HfNbCoGe2 (C2/m), +1% biaxial strain in the (001) plane / r²SCAN / longest Ge–neighbour distance in the first coordination sphere: 2.900 Å / (001) out-of-plane strain: -0.891 %
Sc6SnGeS4 (C2/m), -2% uniaxial strain along [010] / r²SCAN / longest Ge–neighbour distance in the first coordination sphere: 2.757 Å / mean lateral strain ε_lat: 0.597 %
Ba3Ge4 (Immm) / r²SCAN / longest Ge–neighbour distance in the first coordination sphere: 2.589 Å
Ti2MoGe2Si4 (C222), -1.5% biaxial strain in the (100) plane / r²SCAN / longest Ge–neighbour distance in the first coordination sphere: 2.752 Å / (100) out-of-plane strain: 0.540 %
SnGe11 (C222), -1% biaxial strain in the (010) plane / r²SCAN / longest Ge–neighbour distance in the first coordination sphere: 2.589 Å / (010) out-of-plane strain: 0.676 %
Sn3Si2GeN8 (Cm), at 10 GPa / r²SCAN / longest Ge–neighbour distance in the first coordination sphere: 2.104 Å / (V − V0)/V0: -3.962 %
ZrNb2Ti3Ge2Si (Amm2) / r²SCAN / longest Ge–neighbour distance in the first coordination sphere: 2.812 Å
SnGeSi4C4 (Cm), -2.4% biaxial strain in the (010) plane / r²SCAN / longest Ge–neighbour distance in the first coordination sphere: 2.271 Å / (010) out-of-plane strain: 1.719 %
Nb2Sn3Ge (Fdd2), -1.2% uniaxial strain along [001] / r²SCAN / longest Ge–neighbour distance in the first coordination sphere: 2.871 Å / mean lateral strain ε_lat: 0.386 %
Zr2Ti3Ge4 (P21/c), +2.4% biaxial strain in the (001) plane / r²SCAN / longest Ge–neighbour distance in the first coordination sphere: 3.031 Å / (001) out-of-plane strain: -1.182 %
GeSi13 (Cm), -1.6% uniaxial strain along [010] / r²SCAN / longest Ge–neighbour distance in the first coordination sphere: 2.396 Å / mean lateral strain ε_lat: 0.318 %
Sn3Ge7Si2 (Cm), +2% biaxial strain in the (010) plane / r²SCAN / longest Ge–neighbour distance in the first coordination sphere: 2.696 Å / (010) out-of-plane strain: -1.020 %
Ti2Pd3NiGe3 (Amm2) / r²SCAN / longest Ge–neighbour distance in the first coordination sphere: 2.835 Å
IrPd2Ge4 (P-1), +2% uniaxial strain along [001] / r²SCAN / longest Ge–neighbour distance in the first coordination sphere: 2.655 Å / mean lateral strain ε_lat: -1.058 %
La3Rh4Ge4 (Immm) / r²SCAN / longest Ge–neighbour distance in the first coordination sphere: 2.507 Å
Ge2H6O2S (Cmcm), -0.75% uniaxial strain along [010] / HSE06+D3 / longest Ge–neighbour distance in the first coordination sphere: 1.518 Å
Al4ZrGeS10 (Amm2), +1% biaxial strain in the (100) plane / r²SCAN / longest Ge–neighbour distance in the first coordination sphere: 2.543 Å / (100) out-of-plane strain: -0.761 %
GeSi6C (Amm2), -1.5% uniaxial strain along [001] / r²SCAN / longest Ge–neighbour distance in the first coordination sphere: 2.367 Å / mean lateral strain ε_lat: 0.415 %
TiPdGe (Pnma), -1% biaxial strain in the (100) plane / r²SCAN / longest Ge–neighbour distance in the first coordination sphere: 2.790 Å / (100) out-of-plane strain: 1.019 %
Hf4Ti2SiGe3 (Amm2), -1.2% uniaxial strain along [100] / r²SCAN / longest Ge–neighbour distance in the first coordination sphere: 2.823 Å / mean lateral strain ε_lat: 0.330 %
ordered Zr0.5Ti1.5Ge (Fmm2), +2.4% uniaxial strain along [100] / r²SCAN / longest Ge–neighbour distance in the first coordination sphere: 2.765 Å / mean lateral strain ε_lat: -0.600 %
LaPtGe2 (Cmcm), +1.2% uniaxial strain along [010] / r²SCAN / longest Ge–neighbour distance in the first coordination sphere: 2.548 Å / mean lateral strain ε_lat: -0.428 %
HfTiGe2O8 (Imm2), +1.5% biaxial strain in the (001) plane / HSE06 / longest Ge–neighbour distance in the first coordination sphere: 2.046 Å / (001) out-of-plane strain: -0.928 %
orthorhombic GeTe, at 2 GPa / r2SCAN+rVV10 / longest Ge–neighbour distance in the first coordination sphere: 2.937 Å / (V − V0)/V0: -5.742 %
MgGeO3 (P21/m), -3% uniaxial strain along [010] / HSE06+D3 / longest Ge–neighbour distance in the first coordination sphere: 1.760 Å / mean lateral strain ε_lat: 0.415 %